Within HSE06, N on O's site with added H near the interface of amorphous Al2O3 on amorphous InGaZnO4 (2.7 Å into the amorphous InGaZnO4 from interface 2) (remark: one site in one model; shallow levels aren't counted; the passivant doesn't stay bonded at the defect; a nearby site is lower; a lower state of another sort isn't counted; includes a wider rearrangement of the stack; a more oxidized form may be more stable; its depth differs with its charge) is found to have a lowest-formation-energy charge state with the Fermi level at the valence band edge of amorphous InGaZnO4 of 6 e.